Computed values

Na3PrTb2Te6 (C2/m, monoclinic) / r2SCAN+rVV10 / minimum Tb–Te interatomic distance: 3.10 Å / minimum Na–Te interatomic distance: 3.17 Å / minimum Pr–Te interatomic distance: 3.18 Å
IrPt3Si4 (Pm, monoclinic) / r²SCAN / minimum Pt–Si interatomic distance: 2.39 Å / minimum Ir–Si interatomic distance: 2.40 Å